First-principles data

| crystal | symmetry | case | theory | calculated energy gap [eV] |
|---|---|---|---|---|
| Sr2PI | R-3m | fixed Sr2AsI cell | RS-DDH | 2.93 |
| Mn2TiS4 | Cm | +1.6% biaxial strain parallel to (001), zero out-of-plane strain | PBEsol+DMFT | 0.24 |